Computed values

* hole-induced peroxide defect in amorphous Ga2O3 (self-trapped holes, net charge +2), on atoms within a few angstroms of one oxygen site at the valence band top, originally bonded to gallium atoms at 1.78, 1.92 and 1.94 Å: HISS (remark: a learned potential made the glass; not checked against measurements, and a related check on crystals missed; one site in one model) transition level below conduction band (+2/0) 2.70 eV, transition level above valence band (+2/0) 1.94 eV
* amorphous indium zinc oxide with an atomic In:Zn ratio of 1:5, O atom (bonded to 3 In; 2.28 Å from the defect) at interstitial H (charge -1; as H on metal; nearest metals Zn at 1.7 Å, Zn at 1.7 Å, In at 2.7 Å, In at 3.0 Å and Zn at 3.0 Å): HSE06 on r2SCAN geometries (remark: such values missed their lab check; a learned potential made the glass; usually not the lowest form at this charge) quadrupole coupling C_Q of ¹⁷O 4.60 MHz
* oxygen vacancy (V_O) in amorphous indium gallium zinc oxide with In:Ga:Zn = 2:1:2, averaged over sites, Fermi level at EC, chemical potential from ½O2: DD-PBE0 (remark: a learned potential made the glass; not checked against measurements; some of its traps are shallow in r2SCAN, and may ionise in a larger cell) formation energy (charge 0) 3.51 eV
* model SiOCH: methylated a-SiO2, 2.8 Si-CH3 nm⁻², 1.4 OH nm⁻², reaction APTES → C9H22NO3Si* + H* (by N-H scission, opening one of the surface's Si-O bonds; APTES = (3-aminopropyl)triethoxysilane), 1.45 nm² surface unit cell: ωB97M-V//r2SCAN+rVV10 (remark: r2SCAN+rVV10 missed its lab check on barriers; one patch of a glass that a learned potential made; the slab may have a lower form) activation barrier (from the adsorbed state) 1.35 eV, transition-state energy (relative to the separated reactants) -0.14 eV
* dimerized Si(100) (2×1) with a monolayer of Cl, one on each dimer atom, C atom (in C2H6N; bonded to 3 H and N; one of 4 alike) of reacted Sn(NMe2)4 (split into C4H12Cl2N2Sn (with Cl2 from the slab, with no bond to the surface) and 2 × C2H6N (on Si)), 0.85 nm⁻² coverage: r2SCAN ΔSCF on r2SCAN+rVV10 geometries (remark: its lab check passed, but had no case like this; other products may be lower) core-level C 1s binding energy (from the vacuum level of the adsorbate-free surface, calibrated to one measured line) 290.32 eV
* titanium disilicide (space group Fddd), C54 phase, b < a < c, uniaxial tension along [011], all other stress components relaxed: PBEsol true tensile stress (at 1% tensile strain) 3.31 GPa, true tensile stress (at 2.5% tensile strain) 7.86 GPa, true tensile stress (at 5% tensile strain) 14.1 GPa, true tensile stress (at 7.5% tensile strain) 19.4 GPa, true tensile stress (at 10% tensile strain) 23.5 GPa
* low-density amorphous structure of InGaZnO4 at 4.75 grams per cubic centimetre, O atom (bonded to 2 Ga and 1 Zn; 3.97 Å from the defect) at interstitial H (charge -1; as H on metal; nearest metals In at 1.9 Å, In at 2.1 Å, In at 2.8 Å, In at 2.8 Å and Zn at 2.9 Å): HSE06 on r2SCAN geometries (remark: such values missed their lab check; a learned potential made the glass; the structure isn't a minimum in HSE06; usually not the lowest form at this charge) quadrupole coupling C_Q of ¹⁷O 5.53 MHz
* gas-phase ion-pair formation e⁻ + CMe → C⁻ + CH3⁺ + e⁻: ωB97M-V//ωB97X-D3(BJ) (remark: not checked against measurements) thermochemical threshold energy at 0 K 12.20 eV
* GaYI (space group P-3m1), at the r2SCAN equilibrium geometry: r2SCAN (remark: without dispersion, so weakly bound layers or chains may lie too far apart) product ρλ of resistivity and mean free path (constant mean free path, along a) 83.3 ×10⁻¹⁶ Ω m², product ρλ of resistivity and mean free path (constant mean free path, along c) 281 ×10⁻¹⁶ Ω m², product ρλ of resistivity and mean free path (constant mean free path, from the conductivity's mean over directions) 109 ×10⁻¹⁶ Ω m²
* the aqueous cleavage of the Si-N bond of Si(OH)3-NHSiH3 (a cluster model of silicon nitride) by HCl, 3 further explicit waters, etchant at 1 mol/L, its parts already together, associative path: ωB97M-V/SMD//B3LYP-D4 (remark: this method missed its lab check) Gibbs energy of the reactant complex relative to the separated reactants (25 °C) -3.1 kJ/mol, Gibbs energy of the first transition state relative to the separated reactants (Si-Cl forms, 25 °C) 28.6 kJ/mol, Gibbs energy of the intermediate relative to the separated reactants (adduct, 25 °C) 21.9 kJ/mol, Gibbs energy of the second transition state relative to the separated reactants (Si-N breaks, 25 °C) 40.9 kJ/mol, Gibbs energy of the product complex relative to the separated reactants (25 °C) 8.1 kJ/mol
* reaction CH* → C* + H* on Al-terminated Al3Ta(110): rev-vdW-DF2 (remark: not checked against measurements) reaction energy (each species adsorbed separately) 1.21 eV
* Sn on free-standing graphene with an O_4 divacancy (O substituting rim carbons), where the atom settles on the sheet: r2SCAN+rVV10 Bader charge of Sn 1.26 e, Hirshfeld moment of Sn 0.00 μB, net spin moment 0 μB, shortest Sn-O distance 2.04 Å, shortest Sn-C distance 2.21 Å
* reaction Ru(cymene)(tmm)* → Ru(CH2C(CH)CH2)(cymene)* + H* on Ru(0001) precovered with 10.1 H per nm², 1.59 nm² cell, cymene: p-cymene, tmm: trimethylenemethane: optB88-vdW//rev-vdW-DF2 (remark: the same calculation in rev-vdW-DF2 missed its lab check on clean surfaces' barriers; the search may have missed a lower arrangement of the layer; any barrier to entering the layer is left out) energy of the transition state relative to the gas-phase reactant -1.02 eV
* O dangling bond (backed by two Al) near the interface of amorphous Al2O3 on monolayer WSe2, 1.3 Å into the a-Al2O3 from interface 1: TASK (remark: one site in one model; shallow levels aren't counted; a metastable neutral radical may be missing) stable charge across the gap of monolayer WSe2 -1 e
* polar orthorhombic hafnium(IV) oxide (space group Pca2_1), point defect Ta(Hf), most stable geometry for each charge state: HSE06 (remark: the supercell may bias an open shell's anisotropy; not checked against measurements) change in formation energy at a hydrostatic volume change of -1.5% (charge -1, Fermi level at the valence band top) 33 meV, change in formation energy at a hydrostatic volume change of +1.5% (charge -1, Fermi level at the valence band top) -23 meV, change in formation energy at -2% biaxial strain in the (001) plane (charge -1, Fermi level at the valence band top) -5 meV, change in formation energy at +2% biaxial strain in the (001) plane (charge -1, Fermi level at the valence band top) -12 meV, change in formation energy at -1% strain under uniaxial stress along [100] (charge -1, Fermi level at the valence band top) -29 meV, change in formation energy at +1% strain under uniaxial stress along [100] (charge -1, Fermi level at the valence band top) 26 meV
* bond scission of adsorbed Al(CH3)2F that gives Al(CH3)2* and F* on molybdenum (321): optB88-vdW//rev-vdW-DF2 (remark: this method puts whole depositions too far uphill) reaction energy (each species adsorbed separately) -0.26 eV